Simulation summary

Calculations on an O atom (neighbours Ga at 1.85 Å (which has 4 O), Ga at 1.86 Å (4 O), In at 2.30 Å (6 O); 2.38 Å from the defect) at an O vacancy (charge 0; the missing O was bonded to 1 In and 3 Ga; nearest metals Ga at 1.4 Å, Ga at 1.5 Å, Ga at 2.4 Å, In at 2.4 Å and Ga at 3.2 Å) in non-crystalline In–Ga–Zn oxide with [In]:[Ga]:[Zn] = 1:3:2 with HSE06 on r2SCAN geometries (remark: such values missed their lab check; a learned potential made the glass) yield an oxygen-17 quadrupolar coupling C_Q of 6.00 MHz and an electric field gradient asymmetry parameter of 0.46.
Calculations on B on C's site next to interstitial F in 4H-SiC [P63mc] (4H polytype, charge +1, spin 1/2, on the quasi-cubic site of C, about Cs symmetry, nucleus: Si with 3 C at 1.87 to 1.90 Å and 1 B at 1.92 Å, 1.92 Å from the atom with the most spin, mean of 2 alike) with r2SCAN on HSE06 geometries yield a spin-up minus spin-down electron count in the atom's Voronoi cell of 0.014 electrons.
Calculations on the reaction H* + H* → H2(g) (recombinative desorption) at two bonded surface atoms (Ge-H and Ge-H) on H-covered Si(110) (1.25 nm² cell) with rev-vdW-DF2//r2SCAN+rVV10 (remark: r2SCAN+rVV10 missed its lab check on barriers; a higher saddle may lie on the way; other bonds change too; the surface rearranged as it relaxed) yield a ΔE‡ of 2.25 eV and an activation energy of the reverse reaction starting from the adsorbed products of 1.14 eV.
Calculations on the first intermediate in the aqueous cleavage of the Si-Si bond of SiH2(OH)-SiF3 (a cluster model of silicon) by F⁻ (3 further explicit waters, etchant at 1 mol/L, associative path; at this point: adduct) with ωB97M-V/SMD//B3LYP-D4 yield a Si-Si WBO (bond to leaving group) of 0.67, an IAO partial charge of the central Si of 1.11 e, an IAO charge on the leaving Si of 1.35 e and a Wiberg index of the Si–F bond just formed of 0.43.